Computed values

cubic PdHfBa2O6 [Fm-3m] was studied in DFT-PBEsol (remark: doubtful), where its directional harmonic mean hole mass ⟨1/mh*⟩⁻¹ equals 2.486 m0. Within DFT-HSE06, tetragonal AlCo2Zr [I4/mmm] (remark: doubtful) is found to have a volume per atom of 15.1 Å³/atom. Within DFT-HSE06, trigonal WVSi2C4 [P3m1] is found to have a heat of formation of 0.07 eV/atom. hexagonal Sn2Cu2Co [P-6m2] was studied in DFT-PBEsol, where its second-order elastic constant C33 equals 270.4 GPa, its second-order elastic constant C44 equals 52.89 GPa, its Poisson's ratio (Voigt–Reuss–Hill average) equals 0.300, its polycrystalline longitudinal elastic wave velocity vl equals 4.840 km/s, its transverse elastic wave velocity in the polycrystal equals 2.586 km/s and its θD^el equals 342.6 K. monoclinic Zn3AgKO4 [Cm] was studied in DFT-HSE06, where its average distance between O and its 2 nearest neighbours equals 1.967 Å. Within QSGW, KLiSe [P-6m2] (on the lattice of KLiS) is found to have a theoretical energy band gap of 4.69 eV. Within DFT-PBEsol, orthorhombic In3Nb2HfTi6 [Cmmm] ((001) plane strained biaxially by -1.2%) is found to have a volume per atom of 17.9 Å³/atom. Within r2SCAN+rVV10, trigonal BiInSnSe [P3m1] is found to have a volume per atom of 33.2 Å³/atom.